Calculated properties

At the PBEsol ΔSCF on r2SCAN+rVV10 geometries level, a surface Si atom (bonded to H and 2 Si, and to Cl of the adsorbate; level with the adsorbate-free surface's top heavy atom; one of 2 alike) beside reacted Cl2 (split into 2 × Cl (on Si)) on Si(100)-(2×1):H with H–Si–Si–H dimers (coverage 0.85 × 10¹⁴ cm⁻²) (remark: other products may be lower) shows a binding energy E_b of the silicon 2p3/2 level with respect to the vacuum level of the surface without adsorbates (calibrated to one measured line) of 104.93 eV and an E_B(Si 2p3/2) − E_B(substrate Si 2p3/2) of 0.94 eV.